DFT results

| compound | space group | system | method | result | measured |
|---|---|---|---|---|---|
| trigonal ordered YAs0.5Sb0.5 | P3m1 | P = 1.5 GPa | DFT (r2SCAN) | lattice parameter a 4.188 Å; cell parameter along the c axis 14.27 Å; density ρ 5.739 g/cm³; ⟨d_NN⟩ 2.977 Å; min. As–1NN distance 2.902 Å; largest As–ligand distance in the first coordination shell 2.989 Å | - |
| NaCl-type baria | - | - | hybrid DFT (HSE06) | lattice parameter a 5.529 Å; density ρ 6.025 g/cm³; ⟨d_NN⟩ 2.765 Å; min. O–1NN distance 2.765 Å; largest O–ligand distance in the first coordination shell 2.765 Å | a = 5.52 Å, density = 5.992 g/cm³ (rock salt, 298 K, X-ray density) |
| orthorhombic Gd2B3C2 | Cmmm | ε_[001] = +1.5%, uniaxial | DFT (PBEsol) | lattice parameter a 3.363 Å; lattice parameter b 13.64 Å; cell parameter along the c axis 3.720 Å; density ρ 7.220 g/cm³; ⟨d_NN⟩ 1.780 Å; min. C–1NN distance 1.440 Å | - |
| tetragonal ZrScTi2Ni8Al4 | I4/mmm | - | DFT (r2SCAN) | lattice parameter a 5.925 Å; cell parameter along the c axis 12.01 Å; density ρ 6.376 g/cm³; ⟨d_NN⟩ 2.546 Å | - |
| FeIr2Co | Pmmn | +1% biaxial strain in the (001) plane | DFT (PBEsol) | lattice parameter a 4.199 Å; lattice parameter b 5.364 Å; cell parameter along the c axis 4.399 Å; density ρ 16.73 g/cm³; ⟨d_NN⟩ 2.533 Å; min. Fe–1NN distance 2.533 Å | - |
| tetragonal CaScAl6 | P4/mmm | (001) in-plane biaxial strain of -3% | DFT (r2SCAN) | lattice parameter a 4.058 Å; cell parameter along the c axis 8.444 Å; density ρ 2.949 g/cm³; ⟨d_NN⟩ 2.869 Å; min. Sc–1NN distance 2.869 Å; largest Sc–ligand distance in the first coordination shell 2.883 Å | - |
| Pd3In | Pm-3m | +0.8% uniaxial strain along [111] | DFT (r2SCAN) | lattice parameter a 4.010 Å; density ρ 11.18 g/cm³; ⟨d_NN⟩ 2.826 Å; min. In–1NN distance 2.826 Å; largest In–ligand distance in the first coordination shell 2.845 Å; average strain perpendicular to the loading direction -0.247 % | - |
| SrPb2SnTe3S | Pm | +2% uniaxial strain along [100] | hybrid DFT (HSE06) | lattice parameter a 8.069 Å; lattice parameter b 4.468 Å; cell parameter along the c axis 7.856 Å; density ρ 6.364 g/cm³; ⟨d_NN⟩ 3.032 Å; min. S–1NN distance 2.775 Å | - |